First-principles data

[DFT (r2SCAN)] KPt2Pb2 [C2/m, No. 12]: intraband plasma frequency = 3.75 eV, rms Fermi velocity ⟨v_F²⟩^(1/2) = 5.20 ×10⁵ m/s, ρλ = 20.5 ×10⁻¹⁶ Ω m², lowest free-carrier plasma energy = 2.99 eV, Drude plasma energy (maximum over directions) = 4.68 eV, electrical resistivity times electron mean free path (ρ·λ) for transport along the best axis = 13.7 ×10⁻¹⁶ Ω m²
[DFT (r2SCAN)] Fe5Ni4Cu [P-1]: net spin moment = 1.72 μB/atom
[r2SCAN+U] MgIn2VO6 [P1, No. 1]: O 2p orbital occupancy per atom = 5.0, occupied O 2p band centre relative to the VBM = -3.39 eV
[DFT (r2SCAN)] Sr2PdPt3Al4 [P-4m2]: DOS(EF) (with SOC) = 0.45 per eV per atom
[r2SCAN+rVV10] Al2TeS2 [I41md, No. 109]: valence-band hole effective mass within the ab plane = 1.8 mₑ, hole effective mass along c = 9.3 mₑ
[DFT (r2SCAN)] YGa6Al [P4/mmm, No. 123]: spectral reflectance R(λ) at 450 nm = 81 %, spectral reflectance R(λ) at 550 nm = 82 %, spectral reflectance R(λ) at 633 nm = 82 %, spectral reflectance R(λ) at 650 nm = 82 %
[r2SCAN shifted to the HSE06 gap] YTiNbO6 [P-31c, No. 163]: no(589 nm) = 2.25, refractive index for 589 nm light polarised parallel to the c-axis = 2.10
[r2SCAN shifted to the HSE06 gap] Nb2NiOsSn2 [I-42d]: static index of refraction (electronic only) = 4.74, electronic part of the relative permittivity (εel) = 22.5, real part of the complex refractive index at 589 nm = 5.22, birefringence in the long-wavelength limit = 0.009, birefringence at 589 nm = 0.699, direct optical absorption onset E_onset at 1 μm⁻¹ = 1.23 eV
[DFT (r2SCAN)] Cs2Pb3 [C2/c, No. 15]: hole effective mass along c = 0.044 mₑ, hole effective mass along the b axis = 1.5 mₑ, hole effective mass perpendicular to the bc plane = 3.4 mₑ
[hybrid DFT (HSE06)] KY(SO4)2 [R-3, No. 148]: theoretical VBM–CBM gap = 7.69 eV
[r2SCAN+rVV10] Na5AgBr6 [C2/m, No. 12]: mh* at 5° from [101] = 1.2 mₑ, hole effective mass along the b axis = 3.0 mₑ, mh* at 5° from [10−1] = 18 mₑ
[DFT (r2SCAN)] TiV4Ga [Cmmm, No. 65]: C_abs/V of a small sphere in water (400–700 nm) = 9.8 μm²/μm³, C_abs/V of a small sphere in water (700–1350 nm) = 3.5 μm²/μm³
[r2SCAN + SOC] Na2MgSi [P63/mmc, No. 194]: spin-orbit-induced spin splitting in the valence band = 0.00 meV, spin-splitting parameter α of the valence band = 0.00 eV Å, spin-splitting energy ΔE (CB) = 0.00 meV, spin-splitting coefficient α for conduction electrons = 0.00 eV Å
[DFT (r2SCAN)] Ce2H2TeSe [P-3m1]: average volume per atom = 20.6 Å3/atom
[DFT (r2SCAN)] Ba2Au6SnSi [R-3m]: formation energy from the elements = -0.54 eV/atom
[hybrid DFT (HSE06)] C9H11NO5 [P21, No. 4]: theoretical Eg (direct) = 5.94 eV, theoretical fundamental gap including spin–orbit effects = 5.91 eV